First-principles data

| Compound | Case | Functional | Remark | Mass-weighted atomic displacement between the relaxed +1 and 0 charge states [amu^½ Å] | Peak atomic displacement for the +1/0 charge-state pair [Å] |
|---|---|---|---|---|---|
| ferroelectric orthorhombic hafnium(IV) oxide | fluorine-for-oxygen substitution, O site with 3 Hf ligands, mean bond length 2.10 Å, net spin moment 0 μB when the charge is +1 and 1 μB when it is 0 | HISS | one charge is never the lowest (negative U) | 2.96 | 0.23 |